formula	symmetry	system	functional	remark	result
In-site-doped InP (F-43m) with 3.1×10²⁰ Ca atoms per cm³ (1.56% of that sublattice)	-	periodic supercell, dopant charge state q = 0, undoped r2SCAN+rVV10 cell parameters, site point group -43m	DFT (r2SCAN)	not checked against measurements	mean radius R_1 of the first coordination shell of Ca 2.715 Å; Ca off-center displacement 0.00 Å; average bond length of the replaced host atom before doping 2.549 Å
BN	F-43m, #216	Fe diffusing interstitially, path: the lowest for long-range travel, charge 0	DFT (r2SCAN)	a rival form or path lies close; not checked against measurements	ΔV_m (> 0 if the migration barrier rises under compression) 1.1 Å3; dE_m/dε for in-plane biaxial strain, (001) plane (ε > 0 in tension, min. over orientations) -101 meV/%; strain derivative of the migration barrier for biaxial strain in the (001) plane (tensile positive), maximum over orientations 31 meV/%; (∂E_m/∂ε)_min over orientations, uniaxial stress along [110], tension positive -225 meV/%; max. dE_m/dε over orientations (uniaxial stress ∥ [110], tensile ε > 0) 124 meV/%
α-cristobalite SiO2(101) with 4.9 single silanols per nm²	-	reaction O-Ge(OEt)3* + H2O → O-Ge(OH)(OEt)2* + EtOH (co-reactant's ligand exchange; following O-H* + Ge(OEt)4 → O-Ge(OEt)3* + EtOH; the grafted Ge is bonded to one O of the surface), 1.63 nm² cell	HSE06-D3(BJ)//r2SCAN+rVV10	r2SCAN+rVV10 missed its lab check on barriers; a higher saddle may lie on the way	activation energy E_a measured from the adsorbed state 1.02 eV; TS energy relative to isolated reactants 0.27 eV; backward activation energy from the adsorbed product complex 0.78 eV; overall energy barrier including desorption (largest rise from any state to a subsequent one) 1.08 eV
Pd(111) (clean surface)	-	C atom (bonded to H and 2 C, and to 2 Pd of the surface) of intact adsorbed Ru(EtCp)2, 0.95 nm⁻² coverage	r2SCAN ΔSCF on r2SCAN+rVV10 geometries	its lab check passed, but had no case like this; partly dissociated, with a bond stretched by over 18%	C 1s core-level binding energy relative to E_F (calibrated against one experimental peak) 284.08 eV
abstraction reaction SiHCl3 + F → SiCl3 + HF in the gas phase	-	-	ωB97X-D3(BJ)	-	R_Si–H (reacting bond in reactant 1) 1.47 Å; Mayer bond order (MBO) of the reactive Si–H bond in the first reactant 0.94; Hirshfeld charge of Si in the first reactant 0.35 e
amorphous LaAlO3	-	one Ar atom, at one cell's lowest site, centred 1.93 Å from the nearest atom of the undisturbed glass, closest contact Ar to O 2.83 Å	PBE0-D3(BJ) on r2SCAN+rVV10 geometries	not checked against measurements; a learned potential made the glass; bonds of the glass change	solution energy E_sol (gas-phase reference, negative = bound) 0.82 eV
the reaction MoF5* → MoF4* + F* on Si-terminated Mo3Si(110) precovered with 3.0 N(CH3)2 per nm²	-	1.35 nm² cell	r2SCAN+rVV10//rev-vdW-DF2	the same calculation in rev-vdW-DF2 missed its lab check on clean surfaces' barriers; the layer rearranges into a higher form than its reference, and a lower one may exist	activation energy from the adsorbed reactant 0.48 eV; transition-state energy relative to the gas-phase reactant -2.45 eV; ΔΔE_TS (covered − clean, each vs. gas phase) 0.45 eV
ZrHfO4	Pc, #7	Ti at the Hf position next to an interstitial H atom, polar orthorhombic phase, Hf and Zr in alternate (001) planes, charge -2, spin 1/2, about C1 symmetry, nucleus: Hf with 1 H at 1.98 Å and 7 O at 2.06 to 2.49 Å, 3.61 Å from the atom with the most spin	hybrid DFT (HSE06)	-	net unpaired spin inside the atomic Voronoi polyhedron 0.001 electrons; d-orbital spin population in the atom's PAW sphere 0.001 electrons
Cd-doped wurtzite ZnO with Cd on 25% of cation sites	-	biaxially strained (-3%) (0001) film, single Zn36Cd12O48 SQS, coherent polarization reversal through the layered hexagonal phase	r2SCAN+rVV10	-	mean anion travel with respect to the cation sublattice 1.481 Å; effective charge per anion over the polarization reversal path -1.94 e
reaction Rh(hfac)(CO)2(g) + 5/4 HCHO(g) → Rh(s) + 2 CF3CHO(g) + 1/2 C2H2(g) + 13/4 CO(g) + 1/4 H2(g)	-	hfac: hexafluoroacetylacetonate	optB88-vdW//rev-vdW-DF2	this method missed its lab check, putting depositions too far uphill	reaction energy without zero-point or thermal corrections 3.71 eV; ΔG at 200 °C with each gas at 1 bar 0.47 eV; ΔG at 300 °C with each gas at 1 bar -0.14 eV; ΔG at 400 °C with each gas at 1 bar -0.74 eV
CH3CH2CH2CH3 on the (001) face of Al/Cu-terminated η2-CuAl in the b < c < a setting	-	-	r2SCAN+rVV10//rev-vdW-DF2	the same calculation in rev-vdW-DF2 missed its lab check	ΔE_ads (negative for stable adsorption) -0.41 eV; formation energy w.r.t. CH4(g) + H2(g) 1.81 eV
Ti3SiC2	P63/mmc, #194	vanadium diffusing interstitially	DFT (r2SCAN)	-	Bader charge on V in the most stable configuration 0.21 e; μ(V) in the lowest-energy state 1.29 μB; ground-state relaxation volume 12.5 Å3; shortest V–Si interatomic distance in the most stable configuration 2.31 Å; shortest V–Ti interatomic distance in the most stable configuration 2.50 Å
clean Ge(001)-(2×1)	-	neutral Te atom on Ge's site, periodic surface cell, 1.28 nm²	r2SCAN+rVV10	this method missed its lab check; includes a rearrangement of the surface; may include the trapping of the dopant's carrier; the dopant has lost some of that site's bonds	segregation energy from layer 9 to layer 4 (beneath a dimer row), negative if favorable -1.03 eV
monoclinic HfO2	P21/c, #14	C at the O position next to Zr at the Hf position, charge -1, spin 1/2, on the O site with 4 Hf at a mean 2.20 Å, about C1 symmetry, nucleus: C with 3 Hf at 2.15 to 2.27 Å and 1 Zr at 2.18 Å, part of the defect and with the most spin	hybrid DFT (HSE06)	this charge is never the stable one	principal ¹³C hyperfine coupling constant of smallest magnitude -36.6 MHz; ¹³C hyperfine tensor eigenvalue with the second-largest absolute value -38.4 MHz; A(¹³C) principal value (largest in magnitude) 138 MHz; core contribution to A_iso(¹³C) -68.2 MHz
MFM capacitor at 0 V (ferroelectric: Pca21 Hf0.5Zr0.5O2 (001), both electrodes: Si-terminated CoSi2 (001))	-	8 cation planes thick, ordered alloy, fluorite-type CoSi2 strained to fit the film, abrupt single-domain model, polarization counted from cubic fluorite, with 1 O added for each outermost cation at its top interface	LDA on r2SCAN+rVV10 geometries	not checked against measurements; the electrode is strained by up to 5.1%; an electrode reconstructed; such voltages were far off in lab checks, mostly with the wrong sign	top-minus-bottom electron barrier asymmetry at D = 0, expressed as a voltage -0.17 V
3C-SiC	F-43m	Al on Si's site next to Al on Si's site, 3C polytype, charge -1, spin 1/2, about C2v symmetry, nucleus: C with 4 Si at 1.88 to 1.90 Å, 6.17 Å from the atom with the most spin, mean of 2 alike	hybrid DFT (HSE06)	-	principal ¹³C hyperfine coupling constant of smallest magnitude 1.57 MHz; ¹³C hyperfine tensor eigenvalue with the second-largest absolute value 1.59 MHz; A(¹³C) principal value (largest in magnitude) 9.14 MHz; core contribution to A_iso(¹³C) -2.77 MHz
Ge	-	substitutional Bi dopant next to a substitutional C dopant, at the measured lattice, charge -1, C3v symmetry, local vibrational mode: the 2nd highest of 2	DFT (r2SCAN)	the structure may be metastable in r2SCAN; may depend on the cell's size and k-points	fractional contribution of the defect's carbon atom to the kinetic energy of the mode 0.24; kinetic energy fraction of the mode localised on the largest contributor of the 3 Ge neighbours at 2.02 Å from the defect C 0.05; 2nd highest kinetic energy distribution (KED) fraction among the 3 germanium atoms 2.02 Å from the defect's carbon 0.05; squared amplitude of the normalised mass-weighted eigenvector on a Ge atom 2.02 Å from the defect C, 3rd largest of 3 such values 0.05; displacement angle θ relative to ⟨111⟩ (defect C) 0 deg
amorphous ternary oxide containing gallium and zinc in a mole ratio of 5 to 1	-	O atom (bonded to 3 Ga; 2.71 Å from the defect) at an O vacancy with one H 4.0 Å away (charge +1; as H on metal; the missing O was bonded to 3 Ga; the metals nearest to the vacant site are Ga at 1.7 Å, Ga at 2.1 Å, Ga at 2.4 Å, Ga at 3.0 Å and Ga at 3.4 Å)	DFT (r2SCAN)	not checked against measurements; a learned potential made the glass; includes a lasting rearrangement of the glass; without the cell's charged background, about 0.2 eV higher per unit of positive charge; with the core hole its sign may differ	initial-state oxygen 1s core-electron binding energy minus its mean value in the film without defects 0.69 eV; initial-state O 1s core-level binding energy shift relative to the same atom in the defect-free structure -0.06 eV
the aqueous cleavage of the Sc-O bond of Sc(OH)2(H2O)-OSi(OH)3 (a cluster model of a silicate of Sc) by HCl	-	3 further explicit waters, etchant at 1 mol/L, its parts already together, an alternative to the lowest path found, a path on which the metal first binds the new group	r2SCAN-D4/SMD//B3LYP-D4	this method missed its lab check; the metal has fewer neighbors than in many solids, so may react far more easily than its film; the metal may hold too few waters; ωB97M-V's barriers on metals are below measured ones; forms with a further bridge, which can be much lower, were left out	Δ‡G at 25 °C (greatest increase from the reactants or any preceding local minimum) 57.3 kJ mol⁻¹
O_i near the a-Al2O3/a-SiO2 interface	-	d = 0.1 Å from interface 2 into a-SiO2, first shell: 1 Al / 1 O (charge +1), 3 Al (charge -2)	hybrid DFT (HSE06)	one site in one model	net magnetic moment (spin only) in charge state +1 1 μB; d(O–O), shortest bond of the O atom, q = +1 1.300 Å; IAO charge of the O atom, charge state +1 -0.23 e; maximum on-site spin moment from Hirshfeld partitioning, on O, charge state +1 0.55 μB
amorphous ternary oxide containing indium and gallium in a mole ratio of 2 to 1	-	O atom (bonded to 2 In and 1 Ga; to 3 In and 1 Ga without the defect; 3.31 Å from the defect) at an O vacancy holding two H (charge +2; as one H on metal and a hydroxyl; the missing O was bonded to 1 In and 2 Ga; nearest metals Ga at 1.8 Å, Ga at 2.0 Å, In at 2.6 Å, In at 3.3 Å and In at 3.3 Å)	DFT (r2SCAN)	such values missed their lab check; a learned potential made the glass; includes a lasting rearrangement of the glass	C_Q (e²qQ/h) of ¹⁷O -3.23 MHz; asymmetry parameter η of the electric field gradient tensor 0.77
the reaction CH3CH2I* → C2H5* + I* on Ru(0001) precovered with 2.9 PF3 per nm²	-	1.02 nm² cell	optB88-vdW//rev-vdW-DF2	the same calculation in rev-vdW-DF2 missed its lab check on clean surfaces' barriers	activation energy from the adsorbed reactant 0.51 eV; activation energy of the reverse reaction from the separately adsorbed products 1.92 eV; ΔΔE_TS (covered − clean, each vs. gas phase) 0.20 eV
reaction SiH3CH3* → SiH2CH3* + H* on Si-terminated PtSi(011) (axes b < a < c) precovered with 4.4 PF3 per nm²	-	cell cross-section 1.58 nm^2	r2SCAN+rVV10//rev-vdW-DF2	the same calculation in rev-vdW-DF2 missed its lab check on clean surfaces' barriers; the layer rearranges into a lower form than its reference; the layer has a lower arrangement that the search missed; counts from the reactant's rearranged layer; the search may have missed a lower arrangement of the layer	activation energy from the adsorbed reactant 0.46 eV
TaN	P-6m2, #187	interstitial vanadium atom	optB86b-vdW on r2SCAN geometries	not checked against measurements	solution energy of V relative to bulk V 9.28 eV
pristine (1-102) face of the α polymorph of Al2O3	-	ordered monolayer of the alcohol C10H5F17O (R-OH → RO* + H*, R = 1H,1H,2H,2H-perfluorodecyl, H* on a surface anion), grafting density 2.05 molecules/nm², 1 per simulation cell	rev-vdW-DF2	this kind of calculation missed its lab check	z_max(molecules) − z_max(uncoated surface), excluding H atoms 9.3 Å
reactant complex of the gas-phase ligand exchange BH(CH3)2 + BH3 → BH2CH3 + BH2CH3	-	multiplicity = 1	r2SCAN-D4//ωB97X-D3(BJ)	not checked against measurements	H(298 K) − ΣH(free reactants, 298 K) -153.5 kJ mol⁻¹
Mo(110) (clean)	-	band of the C-C stretch of CH3 bonded to C (mixed with the rock of CH3 bonded to C; the 2nd highest in wavenumber of 3 such; one mode per cell) at the reacting site after the step SiH3(NiPr2) → SiH3* + NiPr2*, supercell cross-section 1.1 nm²	DFT (PBEsol)	not checked against measurements; the product may have lower forms	IR band intensity per simulation cell (electric field along the surface normal) 0.0 km/mol
Si3H8* → SiH3SiH2* + SiH3* on Nb-precovered, Si-terminated NbSi2(10-12) (16.9 Nb/nm²)	-	cell cross-section 1.53 nm^2	harmonic transition-state theory on optB88-vdW//rev-vdW-DF2	the same calculation in rev-vdW-DF2 missed its lab check on clean surfaces' barriers; the surface itself rearranges; the layer rearranges into a lower form than its reference; an adsorbed state may be short-lived; the layer is metastable; only an estimate, as no saddle converged; may be too fast, as any rise to the separated fragments isn't counted; a reactant or product has no intact minimum	log10(k_rev/s⁻¹) at 300 °C, per site at unit coverages -10.0
a-InGaZnO (In:Ga:Zn = 2:1:3)	-	O atom (bonded to 2 In and 2 Zn; 2.88 Å from the defect) at interstitial H (charge +1; as a hydroxyl; nearest metals In at 2.7 Å, In at 2.8 Å, Zn at 2.8 Å, Zn at 2.8 Å and Ga at 3.1 Å)	DFT (r2SCAN)	such values missed their lab check; a learned potential made the glass; includes a lasting rearrangement of the glass	C_Q (e²qQ/h) of ¹⁷O -3.74 MHz; asymmetry parameter η of the electric field gradient tensor 0.38
Ge wet-etch step modeled by Ge-Ge cleavage of the Ge(GeH3)(OH)2-GeH3 cluster with F⁻(aq)	-	etchant at 1 mol/L, no additional explicit waters, associative path	LC-ωPBE-D3(BJ)/SMD//B3LYP-D4	this method missed its lab check; with so few waters the barrier may be far off; ωB97M-V's barriers for Ge and SiGe are far above those from measured etch rates	Δ‡G at 25 °C (greatest increase from the reactants or any preceding local minimum) 79.4 kJ mol⁻¹; log10 of the Eyring rate constant per bond (s⁻¹) at 25 °C and 1 M etchant -1.1
Si(100)-(2×1), with one F on each dimer atom	-	surface Si atom (bonded to 3 Si, and to N of the adsorbate; 1.4 Å below the adsorbate-free surface's top heavy atom) beside reacted Ta(NMe2)5 (split into C8H24FN4Ta (with F from the slab, with no bond to the surface) and C2H6N (on Si)), coverage 0.85 per nm²	r2SCAN+rVV10	other products may be lower	lower end of the Si–Si bond-length range 2.38 Å; longest Si–Si bond 2.41 Å; d(Si–N_ads) 1.71 Å
SiO2 on the polar faces of 4H-SiC (model 4)	-	C atom (bonded to 1 N at 1.43 Å and 3 C at 1.64 to 1.69 Å; bonded to the added N; 0.9 Å into the 4H-SiC from the interface at the Si face (0001) of 4H-SiC) at a regular C-C bond with added NH (charge 0; 0.1 Å into the 4H-SiC from the interface at the Si face (0001) of 4H-SiC) in a stack	hybrid DFT (HSE06)	one small model of the interface; a bond of the stack has broken; the named bond stays whole, and another breaks	IAO atomic charge of carbon in the electronic ground state 0.20 e